First-principles data

LAK on r²SCAN geometries gives an O atom (bonded to 2 In and 2 Ga; 2.57 Å from the defect) at an O vacancy holding one H (charge -1; as H on metal; the missing O was bonded to 1 In, 2 Ga and 1 Zn; nearest metals Ga at 1.8 Å, Ga at 2.2 Å, In at 2.5 Å, Ga at 3.0 Å and Zn at 3.2 Å) in a-InGaZnO (In:Ga:Zn = 3:2:1) (remark: such values missed their lab check; a learned potential made the glass; it may ionize in a larger cell; metals trap two of the electrons, and in HSE06 such forms are almost never as stable as charge +1; includes a lasting rearrangement of the glass) a ¹⁷O NMR quadrupolar coupling parameter C_Q of 3.15 MHz.